formula  case  functional  result
P42/nmc tetragonal ZrO₂, Sr on 3.12% of cation sites, compensating O vacancies on 1.56% of O sites  ε_xx = ε_yy = -1% referred to the polar phase's (111) plane, this phase's own lowest-energy orientation, one SQS realization, Zr₃₁SrO₆₃  r2SCAN+rVV10  mean Born effective charge of Sr 2.63 e; mean Born effective charge of Zr 5.42 e; mean Born effective charge of O -2.71 e
ZrO₂ in the tetragonal P42/nmc phase with 3.12% strontium and 3.12% tungsten substitution on the cation sublattice  fully relaxed, single Zr₃₀SrWO₆₄ SQS  r2SCAN+rVV10  mean Born effective charge of Sr 2.57 e; mean Born effective charge of Zr 5.45 e; mean Born effective charge of W 6.15 e; mean Born effective charge of O -2.69 e